{"formula": "TaNbMo2(010)", "sg": "No. 35", "case": "thickness t = 11.4 Å", "xc": "MACE-MPA-0 (machine-learned potential)", "surface energy σ [J/m^2]": 2.6}
{"formula": "ScPd2AgGa2(11-20)", "sg": "No. 164", "case": "thickness t = 8.8 Å", "xc": "HISS", "remark": "doubtful: it includes the strain energy of another functional's geometry", "surface energy σ [J/m^2]": 1.3}
{"formula": "Zn2Ge3O8(100)", "sg": "No. 12", "case": "thickness t = 14.4 Å", "xc": "LDA", "remark": "doubtful: it includes the strain energy of another functional's geometry", "surface energy σ [J/m^2]": 0.6}
{"formula": "Cs2LiIrBr6(11-20)", "sg": "No. 164", "case": "thickness t = 14.9 Å", "xc": "r²SCAN", "surface energy σ [J/m^2]": 0.2}